First-principles data

Crystal & Symmetry & Method & Polarisation switching energy barrier E$_{b}$ [meV/atom] \\
\hline
Ag$_{3}$ClGeS$_{3}$ & Cmc2$_{1}$ & r²SCAN, an upper bound & 102.4 \\
Ag2GaS2Cl & Cmc21 & r²SCAN+rVV10, an upper bound & 130.8 \\